With rev-vdW-DF2, we obtain for the transition state for diffusion of P into the Si/Ti-terminated C54-TiSi2(131) surface (axes a < b < c, 1.4 P atoms/nm², between its most stable site on the surface and that up to 2.15 Å deep) (remark: the saddle leads to a state with a displaced host atom) a lower transverse-mode frequency of phosphorus in the rigid-lattice approximation of 224 1/cm and a higher of the two P vibrational frequencies perpendicular to the path (host atoms fixed) of 410 1/cm.